Within PBEsol+DMFT, Fe4Ge2Hf [P42/mnm] is found to have a largest long-lived d-shell local moment in the paramagnetic state of 1.256 Bohr magnetons and a maximum short-time (τ = 0) d-shell moment of 2.115 Bohr magnetons.

BaSrAgCuO4 [Pmmm] was studied in TASK, where its density of states within about 0.4 eV of the Fermi energy equals 0.158 states/eV per atom.

Within HSE06, Zr2PtNiGe4 [Pm] is found to have a density of states within about 0.4 eV of the Fermi energy of 0.329 states/eV per atom.

Bi3C2Sc6 [I4/mmm] was studied in PET-OMat-S (machine-learned potential), where its isotropic shear modulus μ (Hill approximation) equals 36.85 GPa, its aggregate Young's modulus Y (VRH) equals 94.01 GPa, its C11 equals 137.2 GPa, its C12 equals 53.03 GPa, its C13 equals 36.00 GPa and its C33 equals 110.8 GPa.

Pb_In in InMgPt2 [P4/mmm] (substituted fraction x = 1/8) was studied in r²SCAN+SOC, where its density of states within about 0.4 eV of the Fermi energy equals 0.293 states/eV per atom.

a (11-20)-oriented Al2Ge2Tb surface [P-3m1] (4.2-Å-thick slab) was studied in PBEsol, where its density of states within about 0.2 eV of the Fermi energy equals 1.786 states/eV per atom, its spin polarisation near the Fermi level equals -77.02 % and its largest local spin magnetic moment μ_spin equals 5.751 Bohr magnetons.

a (1 1 1)-oriented Mg6NSi2 surface [Fm-3m] (9.8-Å-thick slab) was studied in PBEsol, where its EA equals 3.71 eV.

a (0 0 1)-oriented CoFe2 surface [Fmmm] (11.9-Å-thick slab) was studied in r²SCAN, where its electron work function equals 5.01 eV.

Within r²SCAN, CaCd2O4Sn [Pmm2] is found to have a me* of 0.52 m_0.

Within PBEsol, RbKGe2H6 [Pm] is found to have a ⟨ε∞⟩ of 3.984 and a directionally averaged long-wavelength refractive index of 1.996.

A neutral N vacancy (site 2 of 4) in InGa5N4As2 [Cm] (36-atom cell) was studied in r²SCAN, where its average outward displacement of the defect's nearest neighbors equals -0.110 Å and its maximum change in position of a host atom equals 0.229 Å.

N_O in CdO3Pb [R-3] (substituted fraction x = 1/18) was studied in optB88-vdW, where its net μ_spin per cell equals 1.04 Bohr magnetons and its largest local spin magnetic moment μ_spin equals 0.844 Bohr magnetons.

Within PBEsol, ordered Ga0.2Al0.8Sb [I-4m2] is found to have an incompressibility of 53 GPa.

Within mTASK, a (1 0 0)-oriented ordered CdS0.6Se0.4 surface [Imm2] (8.4-Å-thick slab) is found to have an ionization potential of 6.08 eV.

Within HSE06, Ga_Al in calcium titanate-type magnesium aluminate (substituted fraction x = 1/20) is found to have a unit-cell parameter a of 2.778 Å, a b-axis length of 9.184 Å, a unit-cell parameter c of 9.378 Å, a mean distance between the dopant and its 6 nearest neighbours of 1.978 Å and an atomic volume change ΔΩ/Ω0 of 0.684 %.

A (100)-oriented film of ordered Hg0.5Zn0.5Se (film thickness ca. 11 Å, Miller–Bravais indices {10-10} in the underlying hexagonal lattice) was studied in HSEsol, where its ionization potential equals 6.07 eV.